Simulation summary

Formula & Space group & System & Functional & Result \\
\hline
Pb$_{2}$MgCl$_{6}$ & P$\bar{3}$ & - & hybrid DFT (HSE06) & calculated E$_{g}$^dir 5.04 eV \\
In$_{7}$HfV$_{7}$O$_{28}$(CO$_{4}$) & Cm & - & r2SCANh & calculated energy band gap 3.66 eV \\
V$_{3}$CrRe$_{5}$Al & I4/mmm & (100) facet, spin polarization neglected & DFT (r2SCAN) & surface formation energy 3.23 J/m^2 \\
Hg$_{2}$TeSe & R3m & - & r2SCAN+rVV10 & volume per atom 31.8 A^3/atom \\